{"compound": "Al2O3 on the Ga-terminated (001) face of GaAs", "system": "As atom (bonded to 1 Mg at 2.48 Å, 2 Ga at 2.48 to 2.54 Å and 1 As at 2.53 Å; bonded to the added Mg; 2.2 Å into the GaAs from the interface) at a Ga dangling bond (backed by two As and one O) with Mg in place of the Ga (charge +2; 0.2 Å into the amorphous Al2O3 from the interface) in a stack", "method": "HSE06", "remark": "one small model of the interface; includes a wider rearrangement of the stack; atoms move off their sites; the defect has rebonded away from its first site", "q_As (IAO, ground state) [e]": -0.33}